Simulation summary

Crystal, Space group, System, Theory, Remark, Inverse-square step repulsion constant A (A/w² contribution to the step energy per length at separation w) [meV Å]
Mo, Im-3m, "step along [01-1] (that of faces tilted towards (111)) on the (211) surface, unreconstructed, one layer high", LDA on rescaled PBEsol geometries, not checked against measurements; not converged with the slab's thickness or the k-mesh; not resolved from the numerical error, -353